{"compound": "intermetallic Cr₇Ni", "space_group": "Im3̄m, #229", "method": "PBEsol", "remark": "doubtful", "density [g/cm³]": 7.832, "mean distance to the nearest neighbour [Å]": 2.441, "lattice constant a [Å]": 5.638, "mean distance from the Cr site to its 8 nearest neighbours [Å]": 2.441}
{"compound": "PtTa2Te6", "space_group": "C2/m", "method": "r²SCAN+D3(BJ)", "density [g/cm³]": 9.192, "mean distance to the nearest neighbour [Å]": 2.724, "lattice constant a [Å]": 14.40, "lattice constant b [Å]": 3.717, "lattice constant c [Å]": 9.255, "β of the conventional cell [°]": 105.2}
{"compound": "BaLi4Y4", "space_group": "I4/mmm", "method": "PBEsol", "density [g/cm³]": 3.295, "mean distance to the nearest neighbour [Å]": 3.034, "lattice constant a [Å]": 9.789, "lattice constant c [Å]": 5.476, "mean distance from the Li site to its 12 nearest neighbours [Å]": 3.407}
{"compound": "CuAlS₂ (copper aluminum sulfide)", "space_group": "Cm, #8", "method": "r²SCAN", "density [g/cm³]": 3.473, "mean distance to the nearest neighbour [Å]": 2.226, "measured": "CuAlS2 (chalcopyrite, I-42d): density 3.47 g/cm³"}
{"compound": "Rb₂AgCrI₆ (rubidium silver chromium iodide)", "space_group": "P3̄m1, #164", "system": "magnetic moments reversed on every other (101̄0) plane", "method": "r²SCAN", "density [g/cm³]": 4.481, "mean distance to the nearest neighbour [Å]": 3.021}
{"compound": "BaPb₃O₄ (barium lead oxide)", "space_group": "P6̄2c, #190", "method": "r²SCAN", "density [g/cm³]": 8.140, "mean distance to the nearest neighbour [Å]": 2.282, "lattice constant a [Å]": 7.883, "lattice constant c [Å]": 6.239, "mean distance from the Pb site to its 3 nearest neighbours [Å]": 2.197}
{"compound": "Sc3CoCu2Al3", "space_group": "P-62m", "method": "r²SCAN", "density [g/cm³]": 4.567, "mean distance to the nearest neighbour [Å]": 2.592, "lattice constant a [Å]": 6.832, "lattice constant c [Å]": 3.614, "mean distance from the Co site to its 9 nearest neighbours [Å]": 2.566}
{"compound": "intermetallic Ba₃ScPt₄", "space_group": "P4/mmm, #123", "method": "PBEsol", "density [g/cm³]": 10.79, "mean distance to the nearest neighbour [Å]": 3.032, "lattice constant a [Å]": 3.543, "lattice constant c [Å]": 15.17, "mean distance from the Ba site to its 14 nearest neighbours [Å]": 3.417}
{"compound": "Li₂O₆SiW", "space_group": "R3̄, #148", "system": "R3̄-ordered, unlike-pair fraction 100%", "method": "r²SCAN", "density [g/cm³]": 5.475, "mean distance to the nearest neighbour [Å]": 1.852, "lattice constant a [Å]": 4.898, "lattice constant c [Å]": 28.19}
{"compound": "intermetallic La₆Cu₂ZnAg₃", "space_group": "I4mm, #107", "method": "PBEsol", "density [g/cm³]": 7.447, "mean distance to the nearest neighbour [Å]": 3.163, "lattice constant a [Å]": 5.195, "lattice constant c [Å]": 22.30, "mean distance from the La site to its first shell of neighbours [Å]": 3.351}
{"compound": "intermetallic TiNiAl₆", "space_group": "C2/m, #12", "system": "C2/m-ordered, unlike-pair fraction 83%", "method": "r²SCAN", "density [g/cm³]": 3.757, "mean distance to the nearest neighbour [Å]": 2.670, "lattice constant a [Å]": 8.966, "lattice constant b [Å]": 11.60, "lattice constant c [Å]": 7.508, "β of the conventional cell [°]": 114.2}
{"compound": "Fe₆NO", "space_group": "R3̄, #148", "method": "PBEsol", "density [g/cm³]": 7.760, "mean distance to the nearest neighbour [Å]": 1.865, "lattice constant a [Å]": 4.625, "lattice constant c [Å]": 12.65, "mean distance from the Fe site to its 2 nearest neighbours [Å]": 1.889}
{"compound": "intermetallic Ta₇Ag₆", "space_group": "R3̄m, #166", "method": "r²SCAN", "density [g/cm³]": 13.91, "mean distance to the nearest neighbour [Å]": 2.707, "lattice constant a [Å]": 5.226, "lattice constant c [Å]": 28.98, "mean distance from the Ag site to its 12 nearest neighbours [Å]": 2.870}
{"compound": "AlNaSiTe₄", "space_group": "I4̄, #82", "method": "HSE06", "density [g/cm³]": 3.957, "mean distance to the nearest neighbour [Å]": 2.615, "lattice constant a [Å]": 7.008, "lattice constant c [Å]": 10.06, "mean distance from the Te site to its 2 nearest neighbours [Å]": 2.571}
{"compound": "intermetallic ZrPdCuIn", "space_group": "P4₂/mmc, #131", "method": "r²SCAN", "density [g/cm³]": 9.077, "mean distance to the nearest neighbour [Å]": 2.816}
{"compound": "intermetallic LaPt₄Al₂", "space_group": "I4/mmm, #139", "method": "r²SCAN", "density [g/cm³]": 13.23, "mean distance to the nearest neighbour [Å]": 2.747, "lattice constant a [Å]": 6.734, "lattice constant c [Å]": 5.387, "mean distance from the Pt site to its 9 nearest neighbours [Å]": 2.784}
{"compound": "HfGe₃ (hafnium germanide)", "space_group": "Cmcm, #63", "method": "r²SCAN", "density [g/cm³]": 9.130, "mean distance to the nearest neighbour [Å]": 2.588, "lattice constant a [Å]": 3.844, "lattice constant b [Å]": 19.60, "lattice constant c [Å]": 3.827, "mean distance from the Hf site to its 10 nearest neighbours [Å]": 2.877}
{"compound": "Br₆SbTl₃", "space_group": "Fm3̄m, #225", "method": "r²SCAN", "density [g/cm³]": 5.077, "mean distance to the nearest neighbour [Å]": 3.075, "lattice constant a [Å]": 11.67, "mean distance from the Tl site to its first shell of neighbours [Å]": 3.913}
{"compound": "CuLaSTe", "space_group": "R3̄m, #166", "method": "PBEsol", "density [g/cm³]": 6.059, "mean distance to the nearest neighbour [Å]": 2.699, "lattice constant a [Å]": 4.515, "lattice constant c [Å]": 33.73, "mean distance from the La site to its 4 nearest neighbours [Å]": 2.794}
{"compound": "BMgNPd", "space_group": "P4/nmm, #129", "method": "r²SCAN", "density [g/cm³]": 5.364, "mean distance to the nearest neighbour [Å]": 1.738, "lattice constant a [Å]": 3.668, "lattice constant c [Å]": 7.157, "mean distance from the Mg site to its 5 nearest neighbours [Å]": 2.482}
{"compound": "intermetallic PdCu₄Ag", "space_group": "F4̄3m, #216", "method": "r²SCAN", "density [g/cm³]": 9.886, "mean distance to the nearest neighbour [Å]": 2.542, "lattice constant a [Å]": 6.802, "mean distance from the Ag site to its 16 nearest neighbours [Å]": 2.852}
{"compound": "In6PAs2Sb3", "space_group": "P1", "method": "r²SCAN", "density [g/cm³]": 5.463, "mean distance to the nearest neighbour [Å]": 2.669, "lattice constant a [Å]": 4.451, "lattice constant b [Å]": 7.724, "lattice constant c [Å]": 11.79, "mean distance from the In site to its 4 nearest neighbours [Å]": 2.732}
{"compound": "intermetallic Ba₂LiAuIn₄", "space_group": "Amm2, #38", "method": "r²SCAN", "density [g/cm³]": 6.659, "mean distance to the nearest neighbour [Å]": 2.971, "lattice constant a [Å]": 8.147, "lattice constant b [Å]": 4.572, "lattice constant c [Å]": 12.56, "mean distance from the Ba site to its 13 nearest neighbours [Å]": 3.765}
{"compound": "intermetallic ZrIr₂Au", "space_group": "P4/mmm, #123", "method": "r²SCAN", "density [g/cm³]": 17.22, "mean distance to the nearest neighbour [Å]": 2.816, "lattice constant a [Å]": 4.097, "lattice constant c [Å]": 3.864, "mean distance from the Au site to its 12 nearest neighbours [Å]": 2.843}
{"compound": "Sc₂TiGe (scandium titanium germanide)", "space_group": "Cmcm, #63", "method": "r²SCAN", "density [g/cm³]": 4.503, "mean distance to the nearest neighbour [Å]": 2.880, "lattice constant a [Å]": 6.438, "lattice constant b [Å]": 9.977, "lattice constant c [Å]": 4.832, "mean distance from the Sc site to its 12 nearest neighbours [Å]": 3.042}
{"compound": "Mg2Pt9Au", "space_group": "P4/mmm", "method": "r²SCAN", "density [g/cm³]": 18.02, "mean distance to the nearest neighbour [Å]": 2.767, "lattice constant a [Å]": 3.929, "lattice constant c [Å]": 11.94, "mean distance from the Au site to its 12 nearest neighbours [Å]": 2.822}
{"compound": "In2Au4SbBi", "space_group": "F222", "method": "PBEsol", "density [g/cm³]": 12.13, "mean distance to the nearest neighbour [Å]": 2.805}
{"compound": "InPSi", "space_group": "R3m, #160", "method": "r²SCAN", "density [g/cm³]": 4.054, "mean distance to the nearest neighbour [Å]": 2.424, "lattice constant a [Å]": 4.040, "lattice constant c [Å]": 30.22, "mean distance from the In site to its 4 nearest neighbours [Å]": 2.538}
{"compound": "I₃Sb", "space_group": "P3̄1m, #162", "method": "r²SCAN+rVV10", "density [g/cm³]": 5.048, "mean distance to the nearest neighbour [Å]": 3.031, "lattice constant a [Å]": 7.404, "lattice constant c [Å]": 6.964, "mean distance from the Sb site to its 6 nearest neighbours [Å]": 3.031, "measured": "I3Sb (hexagonal, R-3): density 4.85 g/cm³ (297 K)"}
{"compound": "AuAgCl₆ (gold silver chloride)", "space_group": "P312, #149", "method": "r²SCAN", "density [g/cm³]": 4.549, "mean distance to the nearest neighbour [Å]": 2.408, "lattice constant a [Å]": 6.116, "lattice constant c [Å]": 5.833, "mean distance from the Cl site to its 2 nearest neighbours [Å]": 2.498}
{"compound": "B₄Ga₂N₅Sb", "space_group": "P3m1, #156", "method": "r²SCAN+rVV10", "density [g/cm³]": 4.722, "mean distance to the nearest neighbour [Å]": 1.808, "lattice constant a [Å]": 2.697, "lattice constant c [Å]": 20.90, "mean distance from the Sb site to its 3 nearest neighbours [Å]": 2.212}
{"compound": "intermetallic Cd₃Y₄Fe₂", "space_group": "P2/m, #10", "system": "magnetic moments reversed on every other (010) plane", "method": "PBEsol", "density [g/cm³]": 6.744, "mean distance to the nearest neighbour [Å]": 2.689}